DFT results

crystal	symmetry	case	method	remark	result
Si(110) covered with hydrogen except at the reacting site	-	band of the bend of SiH bonded to three Si (4 modes per cell) at the reacting site before the step Cl* + H* → HCl(g) (at two bonded surface atoms (Si-Cl and Ge-H)), supercell cross-section 1.3 nm²	r2SCAN+rVV10	-	mean harmonic wavenumber weighted by IR intensity 624 cm^-1; ω_harm (D in place of H) 465 cm^-1
α-cristobalite SiO2(101) with 4.9 single silanols per nm²	-	band of the symmetric C-H stretch of CH3 bonded to Si (one mode per cell) at the reacting site after the step O-H* + SiMe2(NMe2)2 → O-SiMe(NMe2)2* + CH4, 1.6 nm² cell	rev-vdW-DF2	such values missed their lab check in r2SCAN+rVV10; the product may have lower forms	vibrational frequency in the harmonic approximation 2931 cm^-1
monoclinic HfO2	P21/c	C on O's site next to interstitial H, charge +3, at a 3-fold site of O, C1 symmetry, local vibrational mode: the highest of 5, mainly a stretch of C-H	r2SCAN	-	vibrational frequency in the harmonic approximation 3175 cm^-1; harmonic frequency with the defect's H replaced by D 2325 cm^-1; harmonic frequency with ¹³C substituted for ¹²C at the defect C atom 3167 cm^-1
β-Si₃N₄(0001) surface terminated with 6.0 NH₂ and 6.0 NH per nm²	-	gain peak (mostly the antisymmetric deformation of CH3 bonded to N) in the infrared difference spectrum (after less before, reacting groups only, field normal to the surface, 20 cm-1 line width) of the step N-H* + Hf(NMe2)4 → N-Hf(NMe2)3* + HNMe2, supercell cross-section 1.5 nm²	r2SCAN+rVV10	such values missed their lab check in r2SCAN+rVV10; the product may have lower forms	vibrational frequency in the harmonic approximation 1499 cm^-1